{"compound": "Al2O3 on InGa3Zn2O8 (both amorphous)", "system": "N on O's site with added H (charge +4; spin moment 2 μB; 0.4 Å into the amorphous InGa3Zn2O8 from the interface; nearest its centre are O at 1.3 Å, Al at 1.9 Å and O at 1.9 Å) in a stack", "method": "PBEsol on HSE06 geometries", "remark": "atoms' shifts narrowly missed their lab check; one small model of the interface; includes a wider rearrangement of the stack; an unsure alignment", "initial-state O 1s binding-energy shift caused by the defect (one atom 3.9 Å from the defect's centre) [eV]": -0.04, "initial-state Ga 2p binding-energy shift caused by the defect (one atom 4.0 Å from the defect's centre) [eV]": 1.11, "initial-state O 1s binding-energy shift caused by the defect (one atom 4.5 Å from the defect's centre) [eV]": 0.10, "initial-state Al 2p binding-energy shift caused by the defect (one atom 4.5 Å from the defect's centre) [eV]": 0.66, "initial-state O 1s binding-energy shift caused by the defect (one atom 4.8 Å from the defect's centre) [eV]": 1.34}
{"compound": "TiN(111)–Hf0.5Zr0.5O2–TiN(111) sandwich structure with Hf0.5Zr0.5O2 in the orthorhombic phase", "system": "interstitial N (1.4 Å outside the electrode's outer plane that the polarization points towards; nearest its centre are N at 0.0 Å, Ti at 2.1 Å and Ti at 2.2 Å) in a stack", "method": "PBEsol on r²SCAN geometries", "remark": "atoms' shifts narrowly missed their lab check; one small model of the interface; the stack's own moments are left out", "initial-state O 1s binding-energy shift caused by the defect (one atom 3.6 Å from the defect's centre) [eV]": 0.02}
{"compound": "SiO2 on 4H-SiC(1-100)", "system": "interstitial H (charge 0; spin moment 1 μB; 1.8 Å into the amorphous SiO2 from the interface; nearest its centre are H at 0.0 Å, O at 1.0 Å and O at 2.0 Å) in a stack", "method": "PBEsol on HSE06 geometries", "remark": "atoms' shifts narrowly missed their lab check; one small model of the interface; its carriers may lie in a trap of the stack's own; the H stays a proton, with its electrons on the stack's own atoms", "initial-state O 1s binding-energy shift caused by the defect (one atom 1.0 Å from the defect's centre) [eV]": -0.43, "initial-state O 1s binding-energy shift caused by the defect (one atom 2.0 Å from the defect's centre) [eV]": 0.47, "initial-state Si 2p binding-energy shift caused by the defect (one atom 2.2 Å from the defect's centre) [eV]": -0.04, "initial-state O 1s binding-energy shift caused by the defect (one atom 2.6 Å from the defect's centre) [eV]": 0.00, "initial-state C 1s binding-energy shift caused by the defect (one atom 2.6 Å from the defect's centre) [eV]": -1.28, "initial-state Si 2p binding-energy shift caused by the defect (one atom 2.7 Å from the defect's centre) [eV]": 0.06}
{"compound": "Mo(110)–monoclinic HfO2(010)–Mo(110) junction with O added at an areal density of 5.6 nm⁻²", "system": "Mg on Hf's site (3.2 Å into the monoclinic HfO2(010) from the electrode's outer plane; nearest its centre are Mg at 0.0 Å, O at 2.0 Å and O at 2.0 Å) in a stack", "method": "PBEsol on r²SCAN geometries", "remark": "atoms' shifts narrowly missed their lab check; one small model of the interface", "initial-state O 1s binding-energy shift caused by the defect (one atom 2.0 Å from the defect's centre, the lower in value of 2 sorts there) [eV]": -0.42, "initial-state O 1s binding-energy shift caused by the defect (one atom 2.0 Å from the defect's centre, the higher in value of 2 sorts there) [eV]": -0.32, "initial-state O 1s binding-energy shift caused by the defect (one atom 2.1 Å from the defect's centre, the lower in value of 2 sorts there) [eV]": -0.60, "initial-state O 1s binding-energy shift caused by the defect (one atom 2.1 Å from the defect's centre, the higher in value of 2 sorts there) [eV]": -0.47, "initial-state O 1s binding-energy shift caused by the defect (one atom 2.2 Å from the defect's centre) [eV]": -0.22, "initial-state O 1s binding-energy shift caused by the defect (one atom 2.3 Å from the defect's centre) [eV]": -0.69}
{"compound": "Al2O3 on cation-terminated In0.5Ga0.5As(001)", "system": "O vacancy (charge 0; 1.7 Å into the amorphous Al2O3 from the interface; nearest its centre are O at 1.6 Å, Al at 1.7 Å and Al at 1.9 Å) in a stack", "method": "PBEsol on HSE06 geometries", "remark": "atoms' shifts narrowly missed their lab check; one small model of the interface; the alloy is an ordered stand-in; includes a wider rearrangement of the stack; its carriers may lie in a trap of the stack's own", "initial-state O 1s binding-energy shift caused by the defect (one atom 3.3 Å from the defect's centre) [eV]": 0.17, "initial-state O 1s binding-energy shift caused by the defect (one atom 3.6 Å from the defect's centre, the lower in value of 2 sorts there) [eV]": -0.08, "initial-state O 1s binding-energy shift caused by the defect (one atom 3.6 Å from the defect's centre, the higher in value of 2 sorts there) [eV]": 0.80, "initial-state Al 2p binding-energy shift caused by the defect (one atom 3.6 Å from the defect's centre) [eV]": 0.42, "initial-state O 1s binding-energy shift caused by the defect (one atom 3.7 Å from the defect's centre) [eV]": 0.76}
{"compound": "(100)-oriented orthorhombic Hf0.5Zr0.5O2 on amorphous SiO2", "system": "O vacancy with added Cl (charge -1; 0.1 Å into the amorphous SiO2 from the interface; nearest its centre are Cl at 0.0 Å, Hf at 2.5 Å and Zr at 2.5 Å) in a stack", "method": "PBEsol on HSE06 geometries", "remark": "atoms' shifts narrowly missed their lab check; one small model of the interface; the alloy is an ordered stand-in; includes a wider rearrangement of the stack; atoms move off their sites", "initial-state O 1s binding-energy shift caused by the defect (one atom 3.3 Å from the defect's centre) [eV]": -0.34, "initial-state O 1s binding-energy shift caused by the defect (one atom 3.6 Å from the defect's centre) [eV]": -0.17, "initial-state O 1s binding-energy shift caused by the defect (one atom 3.7 Å from the defect's centre, the lower in value of 2 sorts there) [eV]": -0.13, "initial-state O 1s binding-energy shift caused by the defect (one atom 3.7 Å from the defect's centre, the higher in value of 2 sorts there) [eV]": -0.02}
{"compound": "W(110)–monoclinic HfO2(010)–W(110) junction with O added at an areal density of 5.6 nm⁻²", "system": "O vacancy (3.9 Å into the monoclinic HfO2(010) from the electrode's outer plane; nearest its centre are O at 2.0 Å, O at 2.2 Å and Hf at 2.2 Å) in a stack", "method": "PBEsol on r²SCAN geometries", "remark": "atoms' shifts narrowly missed their lab check; one small model of the interface; includes a wider rearrangement of the stack", "initial-state O 1s binding-energy shift caused by the defect (one atom 2.0 Å from the defect's centre) [eV]": 0.08, "initial-state O 1s binding-energy shift caused by the defect (one atom 2.2 Å from the defect's centre) [eV]": -0.31, "initial-state Hf 4f binding-energy shift caused by the defect (one atom 2.2 Å from the defect's centre, the lower in value of 2 sorts there) [eV]": -0.08, "initial-state Hf 4f binding-energy shift caused by the defect (one atom 2.2 Å from the defect's centre, the higher in value of 2 sorts there) [eV]": -0.01, "initial-state O 1s binding-energy shift caused by the defect (one atom 2.4 Å from the defect's centre) [eV]": 0.03, "initial-state O 1s binding-energy shift caused by the defect (one atom 2.5 Å from the defect's centre) [eV]": -1.14}
{"compound": "Si(001)–Si4O5N2 interface", "system": "O vacancy with added H (charge -1; 2.1 Å into the amorphous Si4O5N2 from the interface; nearest its centre are Si at 0.6 Å, O at 1.5 Å and O at 1.5 Å) in a stack", "method": "PBEsol on HSE06 geometries", "remark": "atoms' shifts narrowly missed their lab check; one small model of the interface", "initial-state O 1s binding-energy shift caused by the defect (one atom 4.5 Å from the defect's centre) [eV]": -0.11, "initial-state Si 2p binding-energy shift caused by the defect (one atom 4.5 Å from the defect's centre) [eV]": -0.41, "initial-state Si 2p binding-energy shift caused by the defect (one atom 4.9 Å from the defect's centre, the lower in value of 2 sorts there) [eV]": -0.54, "initial-state Si 2p binding-energy shift caused by the defect (one atom 4.9 Å from the defect's centre, the higher in value of 2 sorts there) [eV]": -0.31, "initial-state O 1s binding-energy shift caused by the defect (one atom 5.0 Å from the defect's centre) [eV]": -0.10}
{"compound": "monoclinic HfO2(010) between Pt(111) electrodes", "system": "interstitial N (1.2 Å outside the electrode's outer plane; nearest its centre are N at 0.0 Å, Pt at 2.0 Å and Pt at 2.0 Å) in a stack", "method": "PBEsol on r²SCAN geometries", "remark": "atoms' shifts narrowly missed their lab check; one small model of the interface", "initial-state O 1s binding-energy shift caused by the defect (one atom 3.1 Å from the defect's centre) [eV]": 0.00, "initial-state O 1s binding-energy shift caused by the defect (mean over 2 atoms 3.3 Å from the defect's centre) [eV]": 0.01, "initial-state O 1s binding-energy shift caused by the defect (one atom 3.4 Å from the defect's centre) [eV]": -0.04, "initial-state Pt 4f binding-energy shift caused by the defect (mean over 3 atoms 3.5 Å from the defect's centre) [eV]": -0.08, "initial-state O 1s binding-energy shift caused by the defect (one atom 3.7 Å from the defect's centre) [eV]": -0.05, "initial-state O 1s binding-energy shift caused by the defect (one atom 3.8 Å from the defect's centre) [eV]": 0.07}
{"compound": "Al2O3 on InGaZn4O7 (both amorphous)", "system": "interstitial O (charge 0; 1.4 Å into the amorphous Al2O3 from the interface; nearest its centre are O at 0.0 Å, Al at 1.7 Å and Al at 1.8 Å) in a stack", "method": "PBEsol on HSE06 geometries", "remark": "atoms' shifts narrowly missed their lab check; one small model of the interface; includes a wider rearrangement of the stack; atoms move off their sites", "initial-state O 1s binding-energy shift caused by the defect (one atom 2.7 Å from the defect's centre, the 2nd highest in value of 3 sorts there) [eV]": 0.03, "initial-state O 1s binding-energy shift caused by the defect (one atom 2.7 Å from the defect's centre, the highest in value of 3 sorts there) [eV]": 1.81, "initial-state O 1s binding-energy shift caused by the defect (one atom 2.8 Å from the defect's centre, the lower in value of 2 sorts there) [eV]": -0.04, "initial-state O 1s binding-energy shift caused by the defect (one atom 2.8 Å from the defect's centre, the higher in value of 2 sorts there) [eV]": 2.97, "initial-state O 1s binding-energy shift caused by the defect (one atom 3.0 Å from the defect's centre) [eV]": 0.19, "initial-state O 1s binding-energy shift caused by the defect (one atom 3.1 Å from the defect's centre, the lower in value of 2 sorts there) [eV]": -0.09}
{"compound": "amorphous InGaZnO4 capped with amorphous SiO2 (model no. 2)", "system": "O vacancy with added N (charge +5; 2.8 Å into the amorphous InGaZnO4 from the interface; nearest its centre are N at 0.0 Å, O at 1.2 Å and O at 1.2 Å) in a stack", "method": "PBEsol on HSE06 geometries", "remark": "atoms' shifts narrowly missed their lab check; one small model of the interface; includes a wider rearrangement of the stack; an unsure alignment; atoms move off their sites; the defect has rebonded away from its first site", "initial-state O 1s binding-energy shift caused by the defect (one atom 1.2 Å from the defect's centre, the lower in value of 2 sorts there) [eV]": 2.99, "initial-state O 1s binding-energy shift caused by the defect (one atom 1.2 Å from the defect's centre, the higher in value of 2 sorts there) [eV]": 3.54, "initial-state In 3d binding-energy shift caused by the defect (one atom 2.3 Å from the defect's centre) [eV]": 1.07, "initial-state Zn 2p binding-energy shift caused by the defect (one atom 2.7 Å from the defect's centre) [eV]": 1.33, "initial-state Ga 2p binding-energy shift caused by the defect (one atom 2.7 Å from the defect's centre) [eV]": 0.99, "initial-state O 1s binding-energy shift caused by the defect (one atom 2.8 Å from the defect's centre, the lower in value of 2 sorts there) [eV]": 0.69}
{"compound": "ZrO2 on Al2O3 (both amorphous)", "system": "O vacancy (charge 0; 1.1 Å into the amorphous Al2O3 from the interface; nearest its centre are Al at 1.5 Å, Al at 1.7 Å and Zr at 2.0 Å) in a stack", "method": "PBEsol on HSE06 geometries", "remark": "atoms' shifts narrowly missed their lab check; one small model of the interface", "initial-state O 1s binding-energy shift caused by the defect (mean over 2 atoms 3.4 Å from the defect's centre) [eV]": -0.18, "initial-state Al 2p binding-energy shift caused by the defect (mean over 2 atoms 3.4 Å from the defect's centre) [eV]": -0.10, "initial-state O 1s binding-energy shift caused by the defect (one atom 3.5 Å from the defect's centre) [eV]": 0.02}
{"compound": "Al2O3 on InGaZnO4 (both amorphous)", "system": "C on O's site with added H (charge +7; 2.8 Å into the amorphous InGaZnO4 from the interface; nearest its centre are O at 1.7 Å, O at 1.7 Å and H at 1.8 Å) in a stack", "method": "PBEsol on HSE06 geometries", "remark": "atoms' shifts narrowly missed their lab check; one small model of the interface; includes a wider rearrangement of the stack; an unsure alignment; atoms move off their sites", "initial-state O 1s binding-energy shift caused by the defect (one atom 1.7 Å from the defect's centre, the lower in value of 2 sorts there) [eV]": 2.57, "initial-state O 1s binding-energy shift caused by the defect (one atom 1.7 Å from the defect's centre, the higher in value of 2 sorts there) [eV]": 3.71, "initial-state Ga 2p binding-energy shift caused by the defect (one atom 1.9 Å from the defect's centre) [eV]": 2.14, "initial-state O 1s binding-energy shift caused by the defect (one atom 2.0 Å from the defect's centre) [eV]": 1.85, "initial-state O 1s binding-energy shift caused by the defect (one atom 2.4 Å from the defect's centre) [eV]": 1.07, "initial-state Ga 2p binding-energy shift caused by the defect (one atom 2.6 Å from the defect's centre) [eV]": 1.61}
{"compound": "Si(110)–SiO2 interface", "system": "Si dangling bond (backed by two O and one Si) with added F (charge 0; 1.7 Å into the amorphous SiO2 from the interface; nearest its centre are F at 0.8 Å, Si at 0.8 Å and O at 2.0 Å) in a stack", "method": "PBEsol on HSE06 geometries", "remark": "atoms' shifts narrowly missed their lab check; one small model of the interface", "initial-state O 1s binding-energy shift caused by the defect (one atom 4.2 Å from the defect's centre) [eV]": 0.05, "initial-state O 1s binding-energy shift caused by the defect (one atom 4.3 Å from the defect's centre) [eV]": -0.04, "initial-state O 1s binding-energy shift caused by the defect (one atom 4.4 Å from the defect's centre) [eV]": 0.03, "initial-state Si 2p binding-energy shift caused by the defect (one atom 4.4 Å from the defect's centre) [eV]": -0.03}
{"compound": "amorphous HfO2 on monolayer WS2", "system": "O vacancy (charge +2; 4.2 Å into the amorphous HfO2 from the interface; nearest its centre are O at 1.8 Å, Hf at 2.3 Å and O at 2.4 Å) in a stack", "method": "PBEsol on HSE06+D3(BJ) geometries", "remark": "atoms' shifts narrowly missed their lab check; one small model of the interface", "initial-state O 1s binding-energy shift caused by the defect (one atom 2.8 Å from the defect's centre) [eV]": 0.15, "initial-state O 1s binding-energy shift caused by the defect (one atom 2.9 Å from the defect's centre) [eV]": 0.39, "initial-state O 1s binding-energy shift caused by the defect (mean over 2 atoms 3.1 Å from the defect's centre, the lower in value of 2 sorts there) [eV]": 0.29, "initial-state O 1s binding-energy shift caused by the defect (mean over 2 atoms 3.1 Å from the defect's centre, the higher in value of 2 sorts there) [eV]": 0.35, "initial-state O 1s binding-energy shift caused by the defect (one atom 3.2 Å from the defect's centre, the lower in value of 2 sorts there) [eV]": 0.26, "initial-state O 1s binding-energy shift caused by the defect (one atom 3.2 Å from the defect's centre, the higher in value of 2 sorts there) [eV]": 0.40}
{"compound": "HfO2 on In3GaZn2O8 (both amorphous)", "system": "interstitial O (charge 0; 2.8 Å into the amorphous HfO2 from the interface; nearest its centre are O at 0.0 Å, Hf at 2.1 Å and Hf at 2.2 Å) in a stack", "method": "PBEsol on HSE06 geometries", "remark": "atoms' shifts narrowly missed their lab check; one small model of the interface; includes a wider rearrangement of the stack; atoms move off their sites", "initial-state O 1s binding-energy shift caused by the defect (one atom 2.8 Å from the defect's centre) [eV]": -0.04, "initial-state O 1s binding-energy shift caused by the defect (one atom 2.9 Å from the defect's centre) [eV]": -0.01, "initial-state Hf 4f binding-energy shift caused by the defect (one atom 2.9 Å from the defect's centre) [eV]": -0.11, "initial-state O 1s binding-energy shift caused by the defect (one atom 3.0 Å from the defect's centre) [eV]": 0.00, "initial-state O 1s binding-energy shift caused by the defect (one atom 3.3 Å from the defect's centre) [eV]": -0.02, "initial-state O 1s binding-energy shift caused by the defect (mean over 2 atoms 3.4 Å from the defect's centre) [eV]": 0.03}
{"compound": "Al2O3 on In3GaZn2O8 (both amorphous)", "system": "O vacancy with added 2 F (charge 0; 0.7 Å into the amorphous In3GaZn2O8 from the interface; nearest its centre are F at 1.2 Å, F at 1.2 Å and Al at 1.5 Å) in a stack", "method": "PBEsol on HSE06 geometries", "remark": "atoms' shifts narrowly missed their lab check; one small model of the interface", "initial-state O 1s binding-energy shift caused by the defect (one atom 2.9 Å from the defect's centre, the higher in value of 2 sorts there) [eV]": 0.28, "initial-state O 1s binding-energy shift caused by the defect (one atom 3.0 Å from the defect's centre) [eV]": 0.02, "initial-state O 1s binding-energy shift caused by the defect (one atom 3.1 Å from the defect's centre) [eV]": 0.01, "initial-state Al 2p binding-energy shift caused by the defect (one atom 3.2 Å from the defect's centre, the lower in value of 2 sorts there) [eV]": 0.12, "initial-state Al 2p binding-energy shift caused by the defect (one atom 3.2 Å from the defect's centre, the higher in value of 2 sorts there) [eV]": 0.39, "initial-state O 1s binding-energy shift caused by the defect (one atom 3.4 Å from the defect's centre) [eV]": -0.04}
{"compound": "Mo(110)/amorphous Al2O3/Mo(110) with an excess of 6.2 O atoms nm⁻²", "system": "interstitial O (1.1 Å outside the electrode's outer plane; nearest its centre are O at 0.0 Å, Al at 1.9 Å and Mo at 2.1 Å) in a stack", "method": "PBEsol on r²SCAN geometries", "remark": "atoms' shifts narrowly missed their lab check; one small model of the interface; the stack has a lower, rebuilt form", "initial-state O 1s binding-energy shift caused by the defect (one atom 2.7 Å from the defect's centre, the lower in value of 2 sorts there) [eV]": -0.48, "initial-state O 1s binding-energy shift caused by the defect (one atom 2.7 Å from the defect's centre, the higher in value of 2 sorts there) [eV]": -0.24, "initial-state Mo 3d binding-energy shift caused by the defect (one atom 3.0 Å from the defect's centre) [eV]": 0.13, "initial-state O 1s binding-energy shift caused by the defect (one atom 3.1 Å from the defect's centre) [eV]": -0.11, "initial-state O 1s binding-energy shift caused by the defect (one atom 3.4 Å from the defect's centre) [eV]": 0.20, "initial-state Mo 3d binding-energy shift caused by the defect (one atom 3.4 Å from the defect's centre) [eV]": 0.00}